Computed values

Task: estimate the DFT-PBEsol result for TiTaSi<sub>2</sub> (space group P-6m2) (-1.2% uniaxial deformation along [001]).
Answer: density of electronic states g(E) within roughly 0.2 eV on either side of the Fermi level 0.432 states/eV per atom and ⟨v<sub>F</sub>⟩ 6.347 10⁵ m/s